DFT results

KTa(BO3)2 (R-3), temperature: 300 / Boltzmann equation in r²SCAN / BTE-calculated mean phonon thermal conductivity κ_ph at 300 K using the r²SCAN functional: 3.24 W m-1 K-1 / lattice thermal conductivity along the least conductive direction at 300 K (r2SCAN): 1.00 W m-1 K-1 / κ_L,max/κ_L,min (r2SCAN, 300 K): 4.3 / average frequency-normalised phonon broadening at 300 K at the r2SCAN level: 3.0 % / ratio of coherence conductivity κ_c to total lattice thermal conductivity κ_L at 300 K (BTE with the r2SCAN functional): 8 %
hexagonal LiF (P63/mmc) / r²SCAN / density: 2.31 g/cm³ / cohesive energy of the solid: 4.37 eV per atom [measured: LiF (Fm-3m): density = 2.64 g/cm³ (single crystal, 295.4 K), cohesive energy = 854.33 kJ/mol, or 4.4273 eV per atom (298.15 K, atomisation enthalpy at 298 K)]
monoclinic Hg5Cl4 (C2/m) / r²SCAN+rVV10 / enthalpy of formation: -0.59 eV per atom
Rh3Pb7 (Im-3m) / a learned potential, quasi-harmonic to first order, on a structure that the potential relaxed and DFT didn't / thermal expansion coefficient along the c axis at 300 K from a machine-learned potential: 14.9 ppm/°C
rhombohedral Rh3RuAs12 (R-3) / r²SCAN / net spin moment: 0.00 μ_B/atom
tetragonal NbSnTe (P4/nmm) / a learned potential, on a structure that the potential relaxed and DFT didn't / MLIP-relaxed volume (no DFT relaxation): 21.99 Å^3/atom / formation energy from a machine-learning potential on its own relaxed structure without DFT relaxation: -0.213 eV per atom / ML-potential decomposition energy (negative if stable, structure relaxed by the potential and not by DFT): 192 meV atom⁻¹
orthorhombic RhLaH5 (Immm) / r²SCAN+rVV10 / enthalpy of formation: -0.58 eV per atom
orthorhombic PbPdSr (Pnma) / r²SCAN / net spin moment: 0.00 μ_B/atom
D0c AlPt3 / r²SCAN / net spin moment: 0.00 μ_B/atom
triclinic WNbKO6 (P1) / r²SCAN / enthalpy of formation: -2.59 eV per atom
Na3Au (Cmme), wavelength: 633, thickness: 10 / PBEsol / minimum ħω_p over polarizations: 4.31 eV / bandwidth of hyperbolic dispersion: 0.00 eV
rhombohedral LaAlO3 (R-3c) / time-dependent r²SCAN / position of the main maximum of −Im(1/ε) in TD-DFT: 31.3 eV
orthorhombic ScSiH (Cmcm) / r²SCAN+rVV10 / net spin moment: 0.00 μ_B/atom
tetragonal CuNa2KO2 (I4mm), element: Cu / r²SCAN / Cu EFG V_zz: -10.73 10²¹ V/m² / Cu quadrupolar asymmetry parameter η_Q: 0.00 / ⁶³Cu quadrupole coupling constant: 57.09 MHz / ⁶³Cu nuclear quadrupole resonance frequency: 28.55 MHz
orthorhombic TiPN3 (Pmc21), temperature: 300 / r²SCAN / LTC in the direction of easiest heat flow at 300 K from the phonon Boltzmann equation at the r2SCAN level: 53.49 W m-1 K-1 / r2SCAN-BTE orientationally averaged lattice thermal conductivity at 300 K in the isotopically pure limit: 32.39 W m-1 K-1 / r2SCAN BTE 4ph share of heat-carrying phonon scattering at T = 300 K: 7 % / r2SCAN BTE mean free path Λ_50 at 50% thermal conductivity accumulation at 300 K: 74.4 nm
hexagonal VScN2 (P63/mmc) / r²SCAN+rVV10 / density: 5.34 g/cm³ / signed distance to the hull of all other phases (positive above): 69 meV atom⁻¹ / cohesive energy of the solid: 6.46 eV per atom
tetragonal AgLiBr2 (P-4m2) / r²SCAN / volume: 27.6 Å^3/atom
LiMg2Zr (P4/mmm) / r²SCAN / volume: 21.5 Å^3/atom
CaPd2H (I4/mmm) / r²SCAN / density: 7.04 g/cm³ / cohesive energy of the solid: 3.65 eV per atom / N(E_F): 0.301 per eV per atom
orthorhombic PtGe2O6 (Pmn21), temperature: 300 / Boltzmann equation in PET-MAD, on a structure that the potential relaxed and DFT didn't / relative weight of the Wigner coherence term in κ_lat at 300 K (BTE with an ML interatomic potential): 2 % / relative contribution of four-phonon processes to the scattering of heat-carrying modes at 300 K, from the Boltzmann transport equation with a machine-learned potential: 4 % / MFP below which phonons contribute 50% of κ_lat at 300 K (ML potential, BTE): 63.1 nm
rhombohedral SnAlLaSrO6 (R3) / HSE06 / net spin moment: 0.00 μ_B/atom
marcasite-type RuP2 (Pnnm) / PBEsol, Reuss's bound at 300 K / B_R (300 K, PBEsol): 200 GPa
rhombohedral Sr2PI (R-3m) / r²SCAN+rVV10 / pressure dependence of the mean index of refraction d⟨n⟩/dP: 22.66 10⁻³ per GPa / largest stress-optical coefficient: 7.33 per TPa / maximum acousto-optic figure of merit M_2 for longitudinal waves: 17.6 10⁻¹⁵ s³/kg
rhombohedral TiGeO3 (R-3) / r²SCAN with independent particles and HSE06's gap, at long wavelengths / independent-particle birefringence Δn in the long-wavelength limit: 0.171 / static refractive index in the independent-particle approximation: 2.25